Computed values

Task: estimate the r2SCAN+rVV10 result for a Pd-on-Zr substitution (Pd_Zr) in Ruddlesden-Popper Ba2O4Zr (I4/mmm) (sublattice concentration 1/5).
Answer: substitution energy 9.2 eV

Task: estimate the rVV10 result for ZrS2I2 (C2/m).
Answer: mean electron mass 1.32 m_e

Task: estimate the HSE12s result for tetragonal Co2CsS2 (I4/mmm).
Answer: net moment 1.0 μB/atom

Q: What does PBEsol give for a Fe-on-Al substitution (Fe_Al) (11-fold site) in δ-Al3Ni2 (sublattice concentration 1/18)?
A: The substitution energy is 1.8 eV.

Task: estimate the r2SCAN result for tetragonal Cu4HfZn4(1 0 0) surface (I4/mmm) (4.2 Å thick film).
Answer: surface energy 1.6 J/m2

Q: What does HSEsol give for a neutral vacant Fe site (Va_Fe) in hexagonal B4FeNb (P6/mmm) (24-atom simulation cell)?
A: The density of states within about 0.4 eV of the Fermi level is 0.208 states/eV per atom.

Q: What does PBEsol give for cubic Cl6HgMnRb2(1 0 0) surface (Fm-3m) (10.8 Å thick film) (remark: not the ground state)?
A: The work function is 5.1 eV.

Task: estimate the r2SCAN result for a Zr-on-vanadium substitution (Zr_V) in cubic VW (Pm-3m) (sublattice concentration 1/16).
Answer: density of states within about 0.4 eV of the Fermi level 0.904 states/eV per atom